DFT results

thermal atomic layer deposition of Rh on Rh(111) using [RhCl(PF3)2]2, O2 and NH3, pulsed in that order, doses: 10 Pa for 2 s then 100 Pa for 10 s then 100 Pa for 10 s, with 5 s purges by a mean-field microkinetic model on RPBE//rev-vdW-DF2 (worse than guessing on published processes) (remark: this model missed its lab check; no growth of Rh; that may be false, as this functional puts deposition too far uphill; the outcome rests on a by-product's vapour pressure, which is very unsure) => net number of Rh atoms deposited per unit area per cycle at 400 °C 0.13 atoms/nm²